Calculated properties

[r²SCAN] ZB GaAs, pair made of a B substitutional on Ga and a Zn substitutional on Ga, in the q = -1 charge state: QTAIM charge of a single As atom 1.2 Å away from the defect centre = -0.54 e, mean Bader charge per atom for 2 As atoms lying 2.9 Å from the defect center = -0.54 e, mean Bader charge per atom for 2 As atoms lying 3.2 Å from the defect center = -0.68 e, mean Bader charge per atom for 4 Ga atoms lying 3.4 Å from the defect center = 0.66 e, QTAIM charge of a single As atom 3.9 Å away from the defect centre = -0.54 e, QTAIM charge of a single As atom 4.2 Å away from the defect centre = -0.67 e